Formula  Space group  System  Method  Result  experiment
Pb5O4  P4/n, No. 85  -  r2SCAN+rVV10  crystallographic density D_x 9.51 g/cc; energy relative to competing phases 136 meV/atom; cohesive energy E_c 3.98 eV/atom; N(E_F) 0.04 per eV per atom  -
Cd7CoCr22S40  Cm  -  r2SCAN  crystallographic density D_x 4.11 g/cc; cohesive energy E_c 3.94 eV/atom  -
Ca5GeP2  Pnma  -  r2SCAN  crystallographic density D_x 2.55 g/cc; energy relative to competing phases 26 meV/atom; cohesive energy E_c 3.71 eV/atom  -
IrSe2  P-1, No. 2  non-spin-polarized  r2SCAN+rVV10  crystallographic density D_x 9.21 g/cc; cohesive energy E_c 4.68 eV/atom  -
Zn2Ga3Ge5  P-3m1, No. 164  -  r2SCAN  crystallographic density D_x 5.71 g/cc; energy relative to competing phases 39 meV/atom; cohesive energy E_c 3.05 eV/atom; N(E_F) 0.17 per eV per atom  -
Nb3P4  R-3m, No. 166  -  r2SCAN+rVV10  crystallographic density D_x 5.77 g/cc; energy relative to competing phases 127 meV/atom; cohesive energy E_c 5.79 eV/atom; N(E_F) 0.41 per eV per atom  -
NiAs-type PdTe  -  -  r2SCAN+rVV10  crystallographic density D_x 9.07 g/cc; cohesive energy E_c 3.84 eV/atom; N(E_F) 0.522 per eV per atom  density 9.18 g/cm³ (kotulskite, nickeline type), cohesive energy 626 kJ/mol (heats of formation)
Si3As2S3  P-3m1, No. 164  -  r2SCAN+rVV10  crystallographic density D_x 3.30 g/cc; energy relative to competing phases 243 meV/atom; cohesive energy E_c 3.95 eV/atom; N(E_F) 0.11 per eV per atom  -
Sn2PO4  P-3  -  r2SCAN+rVV10  crystallographic density D_x 3.83 g/cc; energy relative to competing phases 139 meV/atom; cohesive energy E_c 4.87 eV/atom; N(E_F) 0.06 per eV per atom  -
Zn2TiMoN4  P63/mmc  -  r2SCAN  crystallographic density D_x 5.92 g/cc; energy relative to competing phases 207 meV/atom; cohesive energy E_c 4.63 eV/atom  -
BaTi5GaN2  I4mm  -  r2SCAN  crystallographic density D_x 5.62 g/cc; energy relative to competing phases 325 meV/atom; cohesive energy E_c 5.02 eV/atom; N(E_F) 0.82 per eV per atom  -
SrRhO3  Pnma  -  PBEsol  crystallographic density D_x 6.07 g/cc; energy relative to competing phases 2 meV/atom; N(E_F) 0.56 per eV per atom  -
MgRh3Sb4  P-3m1, No. 164  non-spin-polarized  r2SCAN+rVV10  crystallographic density D_x 8.37 g/cc; cohesive energy E_c 4.28 eV/atom; N(E_F) 0.498 per eV per atom  -
Cu3Zn2O5  P-1  -  r2SCAN  crystallographic density D_x 5.89 g/cc; energy relative to competing phases 59 meV/atom; cohesive energy E_c 3.94 eV/atom  -
TiMo3Sn2  P-3m1  -  r2SCAN  crystallographic density D_x 9.19 g/cc; energy relative to competing phases 265 meV/atom; cohesive energy E_c 4.55 eV/atom; N(E_F) 0.86 per eV per atom  -
Sn3SiO5  C2, No. 5  -  r2SCAN+rVV10  crystallographic density D_x 5.48 g/cc; energy relative to competing phases 44 meV/atom; cohesive energy E_c 5.22 eV/atom  -
Y3BiO6  Ia-3, No. 206  -  r2SCAN+rVV10  crystallographic density D_x 6.19 g/cc; energy relative to competing phases 39 meV/atom; cohesive energy E_c 6.51 eV/atom  -
LiTmTa5  P63/mmc  -  r2SCAN  crystallographic density D_x 13.73 g/cc; energy relative to competing phases 296 meV/atom; N(E_F) 0.76 per eV per atom  -
Au2P2S6  R-3m, No. 166  -  r2SCAN  crystallographic density D_x 1.64 g/cc; energy relative to competing phases 47 meV/atom; cohesive energy E_c 3.30 eV/atom  -
NiHfS3  Pnma, No. 62  -  r2SCAN+rVV10  crystallographic density D_x 5.96 g/cc; energy relative to competing phases 40 meV/atom; cohesive energy E_c 5.41 eV/atom  -
SnMoO5  Cc, No. 9  -  r2SCAN+rVV10  crystallographic density D_x 5.93 g/cc; energy relative to competing phases 128 meV/atom; cohesive energy E_c 5.29 eV/atom  -
LaGaMoO6  P21/m, No. 11  -  r2SCAN  crystallographic density D_x 5.81 g/cc; cohesive energy E_c 5.87 eV/atom  -
Ni2Au  Fd-3m, No. 227  -  r2SCAN  crystallographic density D_x 13.69 g/cc; energy relative to competing phases 140 meV/atom; cohesive energy E_c 4.10 eV/atom; N(E_F) 0.81 per eV per atom  -
Zr2WO7  Pc, No. 7  -  r2SCAN+rVV10  crystallographic density D_x 6.59 g/cc; energy relative to competing phases 34 meV/atom; cohesive energy E_c 7.21 eV/atom  -
ScSb3Te6  P21/c  -  r2SCAN+rVV10  crystallographic density D_x 6.02 g/cc; energy relative to competing phases -1 meV/atom; cohesive energy E_c 3.22 eV/atom  -
LuOsPd  P1, No. 1  -  r2SCAN  crystallographic density D_x 14.75 g/cc; energy relative to competing phases 65 meV/atom; cohesive energy E_c 6.13 eV/atom; N(E_F) 0.61 per eV per atom  -
MnWO4(SeO3)  P21/c  -  r2SCAN+U+rVV10  crystallographic density D_x 6.01 g/cc; energy relative to competing phases 59 meV/atom  -
BaScCo3  P3m1, No. 156  -  r2SCAN  crystallographic density D_x 4.82 g/cc; energy relative to competing phases 48 meV/atom; cohesive energy E_c 4.17 eV/atom; N(E_F) 0.84 per eV per atom  -
ZnIn2SnO6  Pcca, No. 54  -  r2SCAN+rVV10  crystallographic density D_x 6.90 g/cc  -
BiB4N4  R-3m, No. 166  -  vdW-DF3-opt2  crystallographic density D_x 4.07 g/cc; N(E_F) 0.053 per eV per atom  -
ZrW  Fd-3m, No. 227  -  r2SCAN  crystallographic density D_x 12.40 g/cc; energy relative to competing phases 283 meV/atom; cohesive energy E_c 6.65 eV/atom; N(E_F) 1.02 per eV per atom  -
SrFe2O5  Pbam, No. 55  -  r2SCAN+U  crystallographic density D_x 4.59 g/cc; energy relative to competing phases 139 meV/atom  -